Computed values

Pd3NiZn2(010) surface [#65], film 12.7 angstroms in thickness by r2SCAN => density of states within about 0.2 eV of the Fermi level 0.446 states/eV per atom, spin polarisation near the Fermi level -35.09 %, largest spin moment on one atom 1.032 μB
Ra2ZnTeO6 [#225], substitutional Cu on the Zn site, 1 in every 4 substituted by PBEsol => substitution energy 2.36 eV
VNb2TaC4 [#166], substitutional Ge on the C site (next to 3 Nb and 3 Ta), 1 in every 16 substituted by r2SCAN => substitution energy 4.21 eV
IrSnSe4 [#12] by r2SCAN-L => density of states within about 0.4 eV of the Fermi level 0.619 states/eV per atom
IrSbAs(001) surface [#14], film 14.7 angstroms in thickness by SCAN => work function 4.77 eV
Hf4ZrC2N3(110) surface [#107], film 6.8 angstroms in thickness by HISS => density of states within about 0.2 eV of the Fermi level 0.175 states/eV per atom
LaNi2In(11-20) surface [#166], film 4.4 angstroms in thickness by PBEsol => surface energy 1.26 J/m2
NbFe2Te3 [#11] by LDA (remark: doubtful: it includes the strain energy of another functional's geometry) => formation energy -0.19 eV/atom
Ca5LaN4(100) surface [#12], film 22.7 angstroms in thickness by r2SCAN => surface energy 0.61 J/m2
Cd3HgS2Te2(11-20) surface [#156], film 6.5 angstroms in thickness by r2SCAN => surface energy 0.23 J/m2
Sr2LaMn2O7 [#107], neutral missing La atom, supercell of 48 atoms by r2SCAN => density of states within about 0.4 eV of the Fermi level 0.062 states/eV per atom, spin polarisation near the Fermi level 98.69 %, net spin moment of the cell 25 μB, largest spin moment on one atom 2.794 μB
Sc9NbGe6 [#1], middle pair by r2SCAN => interaction energy of the pair (negative for attraction) -0.005 eV